First-principles data

Si2GeSn (space group R3m) was studied in OFR2 (remark: doubtful: the gap is so narrow that the bands may be crossed or inverted), where its calculated lowest direct band-gap energy E_dir equals 0.174 eV. Within DD-RSH-CAM, CdZnSeTe (space group R3m) (-0.8% biaxial strain in the (10-10) plane) is found to have a calculated lowest direct band-gap energy E_dir of 1.776 eV.